Calculated properties

Calculations on Rh3P2 [P-4m2] with HSE06 yield a cell volume per atom of 14 Å3/atom.
With HSE06, we obtain for InAl6P7 [R3m] (+1% uniaxial strain along [11-20]) a cell volume per atom of 21 Å3/atom.
Calculations on Sr2MgPb3 [Cm] with MACE-MPA-0 (machine-learned potential) yield a cell volume per atom of 33 Å3/atom.
Calculations on HfZr2Ag [P4/mmm] (+2% biaxial strain in the (110) plane) with OFR2 yield a cell volume per atom of 21 Å3/atom.